silver tetrafluoroaurate (AgAuF4) in Fddd, #70 by r2SCAN -> electronic permittivity 3.47, ionic permittivity 2.78, refractive index 1.86, birefringence 0.388, reflectance below the gap 0.091, electronic polarisability 9.72 Å³ per formula unit